First-principles data

We ran PBEsol ΔSCF on r²SCAN+rVV10 geometries on an F atom (in CF2; bonded to C; one of 2 alike) of reacted CF3 (split into CF2 (on Ni) and F (on Al)) on clean NiAl(110) slab (coverage 1.08 per nm²) (remark: its lab check passed, but had no case like this; other products may be lower) and found that its F 1s XPS peak position on a Fermi-referenced binding-energy scale calibrated with one measured line is 686.92 eV.

When an O atom (neighbours Ga at 1.84 Å (which has 4 O), Ga at 1.91 Å (3 O), Ga at 2.00 Å (5 O); 3.38 Å from the defect) at an O vacancy holding one H (charge 0; as H on metal; the missing O was bonded to 3 Ga; nearest metals Ga at 1.8 Å, Ga at 2.0 Å, Ga at 2.1 Å, Ga at 3.2 Å and Ga at 3.4 Å) in gallium zinc oxide (amorphous, 5 Ga per 1 Zn) is calculated with LAK on r²SCAN geometries (remark: not checked against measurements; a learned potential made the glass; it may ionize in a larger cell; this form is never the stable one in HSE06), the Fermi contact coupling A_iso of ¹⁷O is -71.0 MHz, the ¹⁷O hyperfine tensor eigenvalue closest to zero is -61.9 MHz, the intermediate-magnitude principal value of the ¹⁷O hyperfine tensor is -62.6 MHz and the principal ¹⁷O HFCC (largest in magnitude) is -88.5 MHz.

When wurtzite AlN with Ca on 25% of the cation sites and Hf on 25% of the cation sites (stress-free, one quasi-random Al24Ca12Hf12N48 cell) is calculated with HSE06 hybrid DFT (remark: the same calculation in r2SCAN+rVV10 missed its lab check), the high-frequency dielectric constant perpendicular to the c axis is 4.90 and the high-frequency relative permittivity ε∞ along c is 5.10.

When the gas-phase dissociative ionization e⁻ + AlFI → AlF + I⁺ + 2 e⁻ is calculated with B2GP-PLYP-D3(BJ)//ωB97X-D3(BJ) (remark: not checked against measurements), the thermochemical threshold at 0 K is 11.78 eV.

When monoclinic (P21/c) HfO2 with N on 3.12% of the anion sites and F on 3.12% of the anion sites (stress-free, Hf32O60N2F2 cell) is calculated with r²SCAN+rVV10 (remark: not checked against measurements), the K_VRH is 207 GPa and the modulus of rigidity (Hill average) is 104 GPa.

When the gas-phase reaction Ir(EtCp)(cod) + NH3 → Ir(NH2)(cod) + EtCpH (cod: 1,5-cyclooctadiene) is calculated with ωB97M-V, the transition-state imaginary wavenumber (magnitude) is 852 1/cm, the breaking N-H bond length in the transition state is 1.511 Å, the breaking Ir-C bond length in the transition state is 3.215 Å, the forming C-H bond length in the transition state is 1.240 Å and the forming Ir-N bond length in the transition state is 2.059 Å.

We ran scalar-relativistic CCSD(T) on an isolated pair of neutral Ag and Pb atoms (lowest electronic state found, classical scattering by the repulsive part of the potential, by centre-of-mass energy) (remark: not checked against measurements) and found that its momentum transfer cross-section σmt at a collision energy of 100 eV is 5.82 Å² and its momentum transfer cross-section σmt at a collision energy of 300 eV is 3.85 Å².

We ran r2SCAN meta-GGA on a Zn atom (bonded to 4 O; 3.55 Å from the defect) at an O vacancy holding one H (charge +1; as H on metal; the missing O was bonded to 3 In; nearest metals In at 2.1 Å, In at 2.2 Å, In at 2.9 Å, In at 3.5 Å and Zn at 3.6 Å) in indium zinc oxide (amorphous, 1 In per 5 Zn) (remark: such values missed their lab check; a learned potential made the glass) and found that its zinc-67 quadrupolar coupling C_Q is 24.7 MHz and its EFG asymmetry parameter η is 0.52.